r²SCAN+rVV10 with HSE06 band edges gives the point defect Sb_S in 2H-molybdenum(IV) sulfide (μ_i = μ_i(pure element) for every species) (remark: not converged with the cell's size; not checked against measurements) a formation energy (E_F = E_g/2) of 2.06 eV and an equilibrium charge state for a mid-gap Fermi level of -1 e.
DD-r²SCAN predicts that the point defect Ta_Si in β-trisilicon tetranitride (space group P6_3/m, No. 176) (ground-state configuration in each charge state) (remark: the supercell may bias an open shell's anisotropy; not checked against measurements) has a lowest eigenvalue of the elastic dipole tensor in charge state 0 (positive for lattice expansion) of 9.7 eV, an intermediate eigenvalue of the elastic dipole tensor in charge state 0 (positive for lattice expansion) of 19.4 eV and a highest principal component of the elastic dipole tensor, P_max (charge state 0, positive for expansion of the host) of 24.3 eV.
HSE06 on r²SCAN geometries predicts that an O atom (bonded to 1 Ga and 2 Zn at 1.86 to 1.95 Å) in low-density a-InGaZnO4 model with ρ = 5.53 g·cm⁻³ (defect-free, melt-quenched sample 5) (remark: such values missed their lab check; a learned potential made the glass) has an electric quadrupole coupling constant C_Q of the O-17 nucleus of 3.59 MHz.
ωB97M(2)//PBE0-D3(BJ) predicts that the gas-phase reaction TeH(OtBu) → Te + tBuOH (remark: not checked against measurements; spin-orbit coupling is treated only roughly) has a ΔH_rxn at 298 K of 47.2 kJ/mol.
r²SCAN with HSE06 band edges gives F on O's site in Dy2O3 (space group Ia-3) (remark: a further charge may be stable; this method missed its lab check) a highest stable defect charge state of 1 e and a minimum stable charge state of 0.00 e.
r²SCAN+rVV10 predicts that the ligand transfer O* + MoF6 → O-MoF5* + F*, which hands F to a top Al atom (originally bonded to 3 O) on clean α-Al2O3(0001) surface (1.37 nm² surface cell) has a transition-state Bader charge of the reacting O atom of -1.71 e, a transition-state Bader charge of the reacting Al atom of 2.59 e, a transition-state Bader charge of the reacting Mo atom of 3.10 e and a transition-state Bader charge of the reacting F atom of -0.87 e.
rev-vdW-DF2 gives atomic Cu adsorbed on Al-terminated θ-CuAl2(001) precovered with 21.9 Cu per nm² (surface cell area 1.46 nm²) (remark: the surface itself rearranges; the layer rearranges into a lower form than its reference; the layer has a lower arrangement that the search missed; the layer is metastable) a shortest copper-copper bond from adsorbate to surface of 2.43 Å and a d(Cu_ads–Al_surf), shortest of 2.54 Å.
transition-state theory on r²SCAN+rVV10 with PBEsol's prefactor predicts that a Rh adatom on a pseudomorphic monolayer of Ir on Rh(111) (remark: not checked against measurements; the program warned about an electronic state; the slab's magnetism may be an artefact; the added element's arrangement is assumed) has a single-path hopping rate in the most favorable direction at 25 °C of 1.4e+08 s⁻¹, a single-path hopping rate in the most favorable direction at 100 °C of 9.5e+08 s⁻¹, a single-path hopping rate in the most favorable direction at 250 °C of 8.9e+09 s⁻¹ and a single-path hopping rate in the most favorable direction at 400 °C of 3e+10 s⁻¹.
CCSD(T)//PBE0-D3(BJ) predicts that the gas-phase reaction AlH3(NMe3) + H2O → AlH2(OH)(NMe3) + H2 (remark: not checked against measurements; the barrier from the reactants' complex may be much higher) has a Δ‡H (one step, 298 K, from separated reactants) of 34.8 kJ/mol.
LAK + Boltzmann transport with a constant mean free path gives In2Bi (space group P63/mmc) (r2SCAN structure) (remark: not checked against measurements; without dispersion, so weakly bound layers or chains may lie too far apart) a [ρ(B) − ρ(0)]/ρ(0) (orbital, B ⊥ J, mean of three axes, Bλ = 100 T nm) of 4.0 %, a [ρ(B) − ρ(0)]/ρ(0) (orbital, B ⊥ J, mean of three axes, Bλ = 1000 T nm) of 71 %, a longitudinal orbital magnetoresistance Δρ/ρ at Bℓ = 100 T nm, averaged over three axes of 1.4 % and a longitudinal orbital magnetoresistance Δρ/ρ at Bℓ = 1000 T nm, averaged over three axes of 22 %.
r²SCAN+rVV10//rev-vdW-DF2 gives Ru(CO)2* dissociation into Ru(CO)* and CO* on N-precovered Ru(0001) (3.9 N/nm²) (surface cell area 1.02 nm²) (remark: this method puts whole depositions too far uphill; the search may have missed a lower arrangement of the layer) a ΔE of reaction with adsorbates at infinite separation of 0.23 eV.
rev-vdW-DF2 predicts that the Zn_Si defect in the topmost plane of the Si-terminated (111) surface of NiSi2 has a h_Zn above the clean-surface top atomic plane of 0.07 Å, a deviation of the zinc atom from the regular lattice position of 0.07 Å, a shortest Zn–Ni distance of 2.43 Å, a shortest Zn–Si distance of 2.66 Å, a net charge on zinc (Bader partitioning) of 0.28 e and a maximum host-atom displacement Δr_max of 0.07 Å.
r²SCAN+rVV10//rev-vdW-DF2 gives the reaction Mo(Cp)* → Mo(cyclo[CCHCHCHCH])* + H* on Mo(111) (remark: the same calculation in rev-vdW-DF2 missed its lab check) an activation energy from the adsorbed reactant of 1.29 eV.
r²SCAN + T-matrix and Boltzmann transport predicts that the point defect Fe_i in Si (elemental silicon) (1 × 10^20 defects per cm^3, each with charge +1 and 3 unpaired electrons, no phonon scattering by free carriers) (remark: this method missed its lab check on dopants that give free carriers; leaves out scattering by the defect's spin or reorientation; rough, as its electronic state depends on the k-points) has a reduction in lattice thermal conductivity at room temperature of 48 % and a 300 K thermal resistivity rise due to defects of 5.7 m K/kW.
RPBE//rev-vdW-DF2 predicts that CH3C(CH2)(CH3)N/β-Mo2N(001) (mixed Mo/N termination) (remark: the same calculation in rev-vdW-DF2 missed its lab check) has a formation energy (gas-phase references: CH4, NH3, H2) of 3.81 eV.
HSE06 ΔSCF on r²SCAN+rVV10 geometries gives a Cl atom (in ClF, which has no bond to the surface; bonded to F) of reacted ClF3 (split into ClF (with no bond to the surface), CH3F (with CH3 from the slab, with no bond to the surface) and F (on Si)) on CH3-terminated amorphous SiO2 (4.1 Si-CH3 nm⁻²) (adsorbed at an areal density of 0.69/nm²) (remark: not checked against measurements; one small patch, and a learned potential made the glass; other products may be lower; less sure, as electrons probably drifted into a level that the hole pulls down; a charge-transfer final state, so the main line may lie higher) a Cl 2p3/2 binding energy shift relative to Cl bonded to 3 F in gas-phase ClF3 of -5.98 eV.
B3LYP-D4/C-PCM gives the fourth transition state in the aqueous cleavage of the Si-N bond of SiF3-NH2 (a cluster model of silicon nitride) by HF2⁻ (3 further explicit waters, etchant at 1 mol/L, associative path; at this point: Si-N breaks and H transfer) a Si–N distance to the leaving group of 3.137 Å and a modulus of the imaginary frequency ω_i of 115 cm-1.
rev-vdW-DF2 gives an ordered monolayer of the sulfonic acid C6H6O3S (R-SO3H → RSO3* + H*, R = phenyl, H* on a surface anion) on clean monoclinic HfO2(-111) (grafting density 4.58 molecules/nm², 2 per simulation cell) (remark: this kind of calculation missed its lab check; such changes were mostly too negative) a work function change upon coating (vacuum level shift, no band bending) of -1.64 eV.
detailed balance with unit sticking on optB88-vdW//rev-vdW-DF2 predicts that cyclo[CH(CH3)CH2CH2CH2CH2] adsorbed on Sc/Si-terminated ScSi(010) (axes c < a < b) (remark: the same calculation in rev-vdW-DF2 missed its lab check on binding energies) has a log10 of the rate constant for desorption in s⁻¹ at 200 °C of 9.9, a log10 of the rate constant for desorption in s⁻¹ at 300 °C of 11.1 and a log10 of the rate constant for desorption in s⁻¹ at 400 °C of 11.9.
r²SCAN+rVV10 gives polar o-Hf0.5Zr0.5O2 with 6.25% of the cations replaced by Ce ((111) film with ε_xx = ε_yy = -2% in the film plane, one Hf15Zr15Ce2O64 SQS supercell, homogeneous reversal via space group Pbcm, O atoms traversing the cation planes) (remark: this method missed its lab check; real films switch at far lower fields) a theoretical intrinsic coercivity from the steepest slope of the polarization-reversal path, forward of 15.6 MV/cm and an intrinsic coercive field from the maximum slope of the switching path, backward of 14.9 MV/cm.
ωB97M-V//ωB97X-D3(BJ) predicts that the FeH2⁺ (isomerized) + CO + 2e⁻ channel in electron-impact ionization of gas-phase FeH2(CO) (remark: not checked against measurements; unsure, as CCSD(T) disagrees; a ground state's spin is unsure) has a thermodynamic energy threshold E_thr at 0 K of 7.97 eV.
r²SCAN predicts that missing N atom near the interface of an Al2O3 film on GaN(0001) (4.1 Å into the GaN from interface 1, the Ga face, (0001), of GaN against Al2O3, total charge +1, reaction: the N vacancy + H2 → 2 H on its cations) (remark: one path at one site in one model; the H2 is bound to the site; not checked against measurements) has a forward energy barrier of 0.05 eV, a barrier height for the reverse reaction of 1.93 eV and a ΔE_rxn of -1.88 eV.
rev-vdW-DF2 gives C6H6 overlayer on tetragonal MoSi2(112) with Si termination (surface cell area 1.65 nm²) (remark: at best metastable in rev-vdW-DF2) a work function at a coverage of 2.4 per nm² of 4.31 eV and an average QTAIM (Bader) charge per adsorbate at 2.4 nm⁻² of -1.02 e.
PBE0-D3(BJ)//ωB97X-D3(BJ) predicts that gaseous TaS (name: tantalum monosulfide) (remark: not checked against measurements; includes a large, rough spin-orbit shift) has an anion vertical detachment energy of 1.36 eV.
ωB97X-D3(BJ) predicts that gaseous InF (name: indium monofluoride) has a Hirshfeld charge on In of 0.42 e and a Hirshfeld charge on F of -0.42 e.
RPBE ΔSCF on r²SCAN+rVV10 geometries gives a C atom (in C5H5Mg; bonded to H, 2 C and Mg; one of 5 alike) of reacted MgCp2 (split into C5H5Mg (on Al and Ru) and C5H5 (on Ru)) on bare RuAl(110) surface (adsorbed at an areal density of 1.00/nm²) (remark: its lab check passed, but had no case like this; other products may be lower; a charge-transfer final state, so the main line may lie higher) a C 1s binding energy (referenced to the Fermi level, calibrated to one measured line) of 284.26 eV.
a collision-limit estimate on ωB97M(2)//PBE0-D3(BJ) gives the gas-phase reaction MgCl(OMe) → MgCl + OMe (remark: not checked against measurements) a log10 of an upper bound on the high-pressure rate constant in s⁻¹ at 200 °C of -23.8, a log10 of an upper bound on the high-pressure rate constant in s⁻¹ at 300 °C of -16.5 and a log10 of an upper bound on the high-pressure rate constant in s⁻¹ at 400 °C of -11.4.
LAK ΔSCF on r²SCAN geometries predicts that a metal with a share of the trapped electrons at interstitial H (charge -1; with two electrons trapped on metals) in a-Ga2O3 (remark: not checked against measurements; a learned potential made the glass; most sites include a lasting rearrangement of the glass; most sites are probably less stable than at charge +1) has a 1σ of the Ga 2p CLS (N = 29 sites with Ga as that atom) of 0.28 eV.
HSE06 on r²SCAN geometries predicts that a Zn atom (bonded to 5 O; to 4 O without the defect; 3.61 Å from the defect) at an O vacancy holding one H (charge -1; as H on metal; the missing O was bonded to 3 In and 1 Ga; nearest metals Ga at 1.6 Å, In at 2.2 Å, In at 2.4 Å, In at 2.5 Å and Ga at 3.4 Å) in In-Ga-Zn oxide (amorphous, 2:1:2 metal atomic ratio) (remark: such values missed their lab check; a learned potential made the glass; the structure isn't a minimum in HSE06; it may ionize in a larger cell; metals trap two of the electrons, and in HSE06 such forms are almost never as stable as charge +1) has a ⁶⁷Zn quadrupole coupling constant (C_Q) of 20.6 MHz.
HSE predicts that As_N–V_Ga in GaN (gallium(III) nitride) (charge -2, spin 1/2, about Cs symmetry, nucleus: Ga with 3 N at 1.94 to 1.97 Å and 1 As at 2.37 Å, 2.37 Å from the atom with the most spin) has an e²qQ/h for ⁶⁹Ga of -9.08 MHz, an EFG asymmetry parameter η of 0.86, a spin-up minus spin-down electron count in the atom's Voronoi cell of 0.045 electrons, a s-projected spin magnetization within the atom's PAW sphere of 0.004 electrons, a N_p↑ − N_p↓ in the atom's PAW sphere of 0.012 electrons and an atomic d spin population ρ_d (PAW sphere) of 0.004 electrons.
HSE06 on r²SCAN geometries gives a Zn atom (bonded to 4 O; 2.51 Å from the defect) at interstitial H (charge +1; as a hydroxyl; nearest metals Ga at 2.4 Å, Zn at 2.5 Å, Zn at 2.6 Å, Ga at 2.8 Å and Zn at 3.1 Å) in amorphous Ga-Zn oxide (Ga:Zn = 1:2) (remark: such values missed their lab check; a learned potential made the glass) a ⁶⁷Zn quadrupole coupling constant (C_Q) of -19.2 MHz.
harmonic transition-state theory on r²SCAN+rVV10//rev-vdW-DF2 gives scission of surface-bound AlH2(CH2CHCH2) into surface-bound AlH2 and CH2CHCH2 on the Al/Ni termination of NiAl(110) (remark: the same calculation in rev-vdW-DF2 missed its lab check on barriers) a log10(k_1/s⁻¹), forward step, T = 200 °C of 7.3, a log10(k_1/s⁻¹), forward step, T = 300 °C of 8.1, a log10(k_1/s⁻¹), forward step, T = 400 °C of 8.7, a log10 of the reverse reaction rate per site in s⁻¹ at unit coverages and 300 °C of 10.2 and a log10 of the reactive uptake coefficient per gas-surface collision at T = 300 °C of 0.0.